compound; theory; separation work [J/m²]; shortest distance across the interface [Å]; interface dipole barrier [eV]
SnO2 (101)/BaSb2O6 (11-20); r2SCAN+rVV10; 1.38; 2.04; 1.30
Zn2SnO4 (101) [spinel (111)]/Sc2O2S (0001); r2SCAN+rVV10; 1.26; 1.83; -1.32